DFT results

When Ni(C4H4NO2)(H2O)5⁺ (aq) (octahedral, triplet, ligand bound by 1 amide N; ligand, in any protonation state: succinimidate) is calculated with B3LYP-D4/C-PCM with no outer waters, the bond length from Ni to the ligand's amide N is 2.087 Å, the minimum Ni–O(H2O) bond distance is 2.087 angstrom and the maximum Ni–O(water) bond length is 2.125 angstrom.